DFT results

Crystal & Symmetry & Functional & Result \\
\hline
Ce$_8$Pt$_2$ZrO$_{20}$ & C2/m & r2SCAN & density 7.83 g/cm³; cohesive energy 6.67 eV/atom \\
Ni$_3$Ta$_7$O$_{19}$ & P6$_3$/m & r2SCAN & density 8.59 g/cm³; energy above competing phases 122 meV/atom; cohesive energy 6.89 eV/atom \\
Ir$_3$ZnGa$_2$ & P-3m1 & r2SCAN & density 15.82 g/cm³; energy above competing phases -10 meV/atom; cohesive energy 5.20 eV/atom; states at Fermi level 0.17 per eV per atom \\
orthorhombic nickel germanide & - & r2SCAN & density 8.21 g/cm³; energy above competing phases -38 meV/atom; cohesive energy 4.52 eV/atom; states at Fermi level 0.29 per eV per atom \\
CoRh$_2$ & Immm & r2SCAN & density 11.08 g/cm³; energy above competing phases 80 meV/atom; cohesive energy 5.12 eV/atom; states at Fermi level 1.12 per eV per atom \\
CsY3Ru8Ge4Si2As2 & P4/mmm & r2SCAN & density 7.39 g/cm³; energy above competing phases 10 meV/atom; cohesive energy 5.43 eV/atom; states at Fermi level 0.47 per eV per atom \\
IrPt3Si2 & P-62m & r2SCAN & density 15.99 g/cm³; energy above competing phases 218 meV/atom; cohesive energy 6.15 eV/atom; states at Fermi level 0.51 per eV per atom \\
Sc24Mg8B32F3 & P3m1 & r2SCAN & density 3.17 g/cm³; energy above competing phases 36 meV/atom; cohesive energy 5.52 eV/atom; states at Fermi level 0.42 per eV per atom \\